At the r2SCAN meta-GGA level, Cd-substituted InSb (F-43m, 1.56% Cd occupancy on the In site, 2.3×10²⁰ cm⁻³) (periodic array of neutral dopants, at the undoped r2SCAN+rVV10 lattice, no spin-orbit coupling) (remark: not checked against measurements) shows an E_V(doped) − E_V(undoped) with the host cores aligned of 0.036 eV, a Bloch character retained by the valence band edge of 98 %, a Cd character at the top of the valence band of 0.8 %, an energy shift of the bottom of the conduction band on doping, with the cores of the host atoms lined up of 0.032 eV, a conduction-band-edge spectral weight after doping of 99 % and a proportion of the CBM wavefunction residing on Cd of 0.4 %.